Calculated properties

Compound, Symmetry, System, Method, min. optical phonon freq. at Γ (imag. as negative) [1/cm]
Sn2GeSi, P3m1, -0.75% biaxial strain in the (0001) plane, PET-OMAD-S (machine-learned potential), 39.55